Computed values

LiY2TlO [P4/mmm] / r2SCAN (remark: without scattering by electrons; metallic, and in good metals electrons carry most of the heat; the lattice part leaves out scattering by electrons, so may be too high) / phononic thermal conductivity κph parallel to the crystallographic a axis at 300 K from the BTE at the r2SCAN level: 7.21 W m-1 K-1 / phonon thermal conductivity along b at 300 K from r²SCAN Boltzmann transport calculations: 7.21 W m-1 K-1 / lattice thermal conductivity κL in the c direction at 300 K from the phonon BTE with the r2SCAN functional: 4.28 W m-1 K-1 / κL (avg., isotopically pure, 300 K, r2SCAN-BTE): 6.26 W m-1 K-1 / r2SCAN-BTE phonon thermal conductivity at 300 K, maximised over all directions: 7.21 W m-1 K-1
Sc2Ni3Si [R-3m] / r2SCAN / elastic shear modulus: 87 GPa / elastic modulus: 219 GPa